Computed values

The band of the antisymmetric Hf-O stretch of O bonded to two Al and Hf (mixed with the skeletal bend at Al bonded to six O; one mode per cell) at the reacting site before the step O-H* + (O)2HfCl2* → (O)3HfCl* + HCl (earlier: HfCl4 binds at O-H and loses Cl as HCl, then the grafted group loses Cl as HCl to another O-H) on hydroxylated α-Al₂O₃(0001) surface with 15.3 bridging OH groups per nm² (supercell cross-section 1.4 nm²) was studied in PBEsol (remark: not checked against measurements; less sure, as it couples to atoms that were held; rough, from few k-points), where its IR intensity per cell summed over both in-plane directions equals 420 km/mol.

Within PBEsol, rock salt Zn0.67Mg0.33O with La on 8.33% of the cation sites and compensating vacancies on 4.17% of the cation sites (stress-free, one quasi-random Zn26Mg16La4O48 cell) (remark: not checked against measurements) is found to have an a-axis lattice constant of 4.356 angstrom.

A C atom (bonded to 3 C and Ru) of intact adsorbed Ru(EtCp)2 on clean (111) surface of palladium (coverage 0.95 × 10¹⁴ cm⁻²) was studied in r2SCAN ΔSCF on r2SCAN+rVV10 geometries (remark: its lab check passed, but had no case like this; partly dissociated, with a bond stretched by over 18%), where its BE(C 1s) relative to the Fermi edge with single-line experimental calibration equals 284.63 eV.

Within DD-PBE0 + transition-state theory with r2SCAN prefactors, interstitial F in amorphous In-Ga oxide (In:Ga = 1:1) (mean over sites) (remark: a learned potential made the glass; not checked against measurements; a lower hop is often missed; one hop doesn't show how mobile it is) is found to have a log10 of the F jump frequency per second via the lowest-barrier path, q = -1, at 100 °C of -0.8, a log10 of the F jump frequency per second via the lowest-barrier path, q = -1, at 250 °C of 3.1 and a log10 of the F jump frequency per second via the lowest-barrier path, q = -1, at 400 °C of 5.2.

Within r²SCAN, borosilicate glass with 4 B per 15 Si and one extra La atom (total cell charge +3, mean over cells of the lowest-energy site) (remark: the glass is a bond-switching model) is found to have a QTAIM charge of La of 2.36 e and a spin moment of the whole cell (N↑ − N↓) of 0.0 Bohr magnetons.

Within PBEsol on HSE06 geometries, Zn_Si-Liᵢ in diamond cubic silicon (charge 0, spin 1/2, about C1 symmetry, nucleus: Si with 3 Si at 2.33 to 2.37 Å, 1 Zn at 2.45 Å and 1 Li at 2.65 Å, 3.85 Å from the atom with the most spin) (remark: probably depends on the cell's size; the isotropic part lacks core polarization) is found to have an isotropic ²⁹Si hyperfine parameter A_iso of -23.7 MHz and a ²⁹Si anisotropic HFCC A_aniso (A∥ = A_iso + 2A_aniso) of -8.66 MHz.

Within PBEsol ΔSCF on r2SCAN+rVV10 geometries, a Cl atom (in Cl3Si; bonded to Si, and to Mg of the surface; Cl-Si 2.19 Å, Cl-surface Mg 2.67 Å; one of 2 alike) of the adsorbed product of the step Si2Cl6 → SiCl3* + SiCl3* (SiCl3 = trichlorosilyl) on bare MgO(100) surface (coverage 0.71 × 10¹⁴ cm⁻²) (remark: its lab check passed, but had no case like this; the product may have lower forms) is found to have a Cl 2p3/2 BE (vs. E_vac of the adsorbate-free surface, one-point calibration to experiment) of 203.27 eV.

Co_In in bixbyite indium(III) oxide [Ia-3] (charge -1, spin 3/2, on the In site with 6 O at a mean 2.19 Å, about C2 symmetry, nucleus: O with 3 In at 2.11 to 2.16 Å and 1 Co at 2.24 Å, 2.24 Å from the atom with the most spin, mean of 2 alike) was studied in HSE06, where its principal component of A(¹⁷O) with the smallest absolute value equals -5.95 MHz, its intermediate-magnitude principal value of the ¹⁷O hyperfine tensor equals -5.95 MHz, its principal component of A(¹⁷O) with the largest absolute value equals -13.2 MHz and its core correction A_1c to the ¹⁷O Fermi-contact hyperfine coupling equals 1.35 MHz.

Within r²SCAN, vacancy-assisted hafnium migration in hexagonal Zr (zirconium) [P6₃/mmc] (substitutional on the Zr site, paired with V_Zr) (remark: not checked against measurements) is found to have a migration energy in the (001) plane of 0.95 eV, an upper limit on the migration energy for diffusion in all three dimensions of 1.05 eV, an energy of the highest solute–vacancy exchange transition state above the lowest-energy solute–vacancy pair of 0.95 eV and a vacancy–solute binding energy, positive for attraction of 0.01 eV.

Within HSE06 on r2SCAN geometries, interstitial nickel at the 90° Shockley partial with an phosphorus core in cubic GaP (gallium phosphide) [F-43m] (Burgers vector 1/6⟨112⟩, line along ⟨110⟩, glide plane (111), core structure: glide set, with the double-period reconstruction, one defect per 15.4 Å of line) (remark: not checked against measurements; includes the potential of a charged line, which depends on the cell) is found to have a 0/-2 charge-state transition energy at the dislocation core, referenced to the bulk valence band edge of 0.94 eV.

Within HSE06 ΔSCF, a Si atom (bonded to 4 O at 1.61 to 1.63 Å; 3.4 Å from the defect's centre; 1.7 Å into the amorphous SiO2 from the interface) at interstitial H (charge -1; 2.4 Å into the amorphous SiO2 from the interface) in a stack of SiO₂-covered Si(111) (remark: atoms' shifts narrowly missed their lab check; one small model of the interface; a bond of the stack has broken; the frozen core made Si's shifts 12% too large in test molecules; includes this model's interface dipole) is found to have a ΔE_B(Si 2p) referenced to the mean E_B inside the Si without the defect of 3.00 eV.

Within HSE06 on r2SCAN+rVV10 geometries, the non-polar Pbcn phase of HfO₂ with 6.25% of the cations replaced by Y and 6.25% by V (fully relaxed, single Hf₂₈Y₂V₂O₆₄ SQS) (remark: not checked against measurements) is found to have an energy referenced to the polar Pca21 structure of -24.2 meV per formula unit.

The reaction H(surface) + HBr(g) → Br(surface) + H2(g) on Br-for-H exchanged 4H-SiC(0001) (6.1 per nm²) starting from one H on every top Si (0.98 nm^2 surface supercell) was studied in HSE06//r2SCAN+rVV10 (remark: r2SCAN+rVV10 missed its lab check on metals; on the hexagonally stacked one of this polytype's two terraces), where its ΔE_r averaged over coverage from 0 to this value equals -0.45 eV and its interval-averaged reaction energy (coverage from 3.1/nm² to the current coverage) equals -0.23 eV.

diffusion of H within the plane of the Σ3 (111)/[1-10] symmetric tilt GB of FCC Cu was studied in r²SCAN (remark: this method missed its lab check), where its energy change on segregation from the lowest-energy site in bulk Cu (negative if energetically favourable) equals -0.01 eV.

Within scalar-relativistic MP2, an isolated pair of neutral Ta and Hg atoms (lowest electronic state found, relative to the separate atoms) (remark: not checked against measurements; lacks spin-orbit coupling, which matters here) is found to have a pair interaction energy at an interatomic distance of 1.2 Å of 128.3 eV, a pair interaction energy at an interatomic distance of 1.3 Å of 83.37 eV, a pair interaction energy at an interatomic distance of 1.4 Å of 54.78 eV, a pair interaction energy at an interatomic distance of 1.5 Å of 36.29 eV, a pair interaction energy at an interatomic distance of 1.6 Å of 24.14 eV and a pair interaction energy at an interatomic distance of 1.8 Å of 10.61 eV.

Within RPBE on PBEsol geometries, Zn on Pt's site at the 1/2⟨110⟩ edge dislocation in Pt [Fm-3m] (Burgers vector 1/2⟨110⟩, line along ⟨112⟩, glide plane (111), one defect per 9.6 Å of line) (remark: the same calculation in r2SCAN missed its lab check in other metals) is found to have a binding energy to the dislocation (positive = attractive) of 0.06 eV.